- A15 V3Au (Pm-3n), Y substituting for Au, 1 in 8: PBEsol substitution energy E_sub 2.84 eV
- tetragonal Zn2TiO4, P at the O position (P_O) (next to 1 Ti and 3 Zn), 1 out of 16: r2SCAN substitution energy E_sub 5.94 eV
- Ta3W4Cr (P4/mmm), Mo substituting for Cr, 1 in 4: rMS-RPBEl (remark: doubtful: it includes the strain energy of another functional's geometry) substitution energy E_sub -0.46 eV
- Ta2Ti3C5 (R-3m), Ge substituting for C (next to 6 Ti), 1 in 20: r2SCAN substitution energy E_sub 3.57 eV
- Nb2WSi3C6 (P3m1), Sn substituting for C (site 1 of 6), 1 in 24: PBEsol substitution energy E_sub 5.68 eV
- monoclinic CoCl3 (C2/m), Ir at the Co position (Ir_Co), 1 out of 8: PBEsol (remark: doubtful: it includes the strain energy of another functional's geometry) substitution energy E_sub 0.63 eV
- rhombohedral Si6C (R3m), S at the C position (S_C) (site 1 of 2), 1 out of 8: PBEsol substitution energy E_sub -2.60 eV
- tetragonal In10Sn4Bi (I4/m), Ag at the In position (Ag_In) (8-fold site), 1 out of 20: r2SCAN substitution energy E_sub 0.16 eV